- Cs4IrO4 (space group C2/m), (010) face, 13.3 Å film: HSEsol max. atomic spin moment ms 1.708 μ_B
- HgZn5Se3Te3 (space group Cm), I at the Te position (site 2 of 3), 1 in 9: DFT (LDA) (remark: doubtful: it includes the strain energy of another functional's geometry) substitutional energy 0.4 eV
- ordered Ta1.5Nb0.5Mo (space group P4/mmm), (110) face, 9.1 Å film: r2SCAN+SOC DOS near EF (about ±0.2 eV) 0.936 states/eV per atom
- LaNi6Si4 (space group P-6m2), neutral Ni vacancy (12-fold site), 33-atom cell, from the pure elements: DFT-r2SCAN formation energy E_f 1.5 eV
- wurtzite-stannite Ag2ZnGeS4, (110) face, 10.2 Å film: DFT-HSE06 conduction band minimum below the vacuum level 3.6 eV
- Ni3Ag6InSb (space group Cm): DFT-PBEsol crystal density 10.18 g/cm3, mean nearest-neighbour distance 2.727 angstrom, unit-cell parameter a 8.660 angstrom, lattice constant b 4.013 angstrom, length of lattice vector c 10.42 angstrom, angle between the a and c axes of the conventional cell 107.3 degrees
- RbAgHgTe2 (space group C2/m), (100) face, 20.6 Å film: DFT-HSE06 E_vac − E_VBM 4.3 eV
- Ni3AuBi8 (space group R-3), (0001) surface, 11.2 Å film: DFT-HSE06 (remark: doubtful: the cells may differ in a second way, such as a distortion that only some of them made, so their differences needn't come from the stated change) DOS near EF (about ±0.2 eV) 0.475 states/eV per atom